Computed values

ordered Ge₀.₅Si₀.₅O₂ in Ima2, #46 (keeping the SnSiO₄ lattice) was studied in HSE06@PBE, where its calculated direct gap Eg,dir equals 4.430 eV.